Calculated properties

We ran BEEF-vdW on Co2GeMg2 [No. 127] (remark: doubtful: it includes the strain energy of another functional's geometry) and found that its E_form is -0.11 eV atom⁻¹.

We ran DFT-PBEsol on Ta4Nb5W [Amm2] and found that its E_form is -0.01 eV atom⁻¹.

We ran DFT-HSE06 on Ba6Pd2Zn [No. 162] (remark: doubtful: it includes the strain energy of another functional's geometry) and found that its E_form is -0.37 eV atom⁻¹.

When GeMg2P4Pb [No. 82] is calculated with DFT-r2SCAN, the E_form is -0.30 eV atom⁻¹.

We ran DFT-r2SCAN on YScCu2O2TeSe [Imm2] and found that its E_form is -2.02 eV atom⁻¹.

We ran vdW-DF-C09 on CoNi5Pd [No. 160] (remark: doubtful: it includes the strain energy of another functional's geometry) and found that its E_form is 0.06 eV atom⁻¹.

We ran DFT-PBEsol on Co2GeNi4Pt2Si3 [No. 107] and found that its E_form is -0.51 eV atom⁻¹.

We ran DFT (LDA) on a 2D sheet of Se10Sn2Ti2Zr [No. 12] (1-layer-thick film) (remark: doubtful: it includes the strain energy of another functional's geometry) and found that its E_form is -0.77 eV atom⁻¹.

When AgPd3Te [No. 11] is calculated with DFT-r2SCAN, the E_form is -0.21 eV atom⁻¹.

We ran N12 on Sc2CoIn [P4/mmm] (remark: doubtful: it includes the strain energy of another functional's geometry) and found that its E_form is -0.40 eV atom⁻¹.

When FrH5Rb4 [No. 71] is calculated with DFT-HSE06, the E_form is -0.16 eV atom⁻¹.

When Sr3CoC3PN2 [Pm] is calculated with SevenNet-l3i5 (machine-learned potential), the E_form is -0.54 eV atom⁻¹.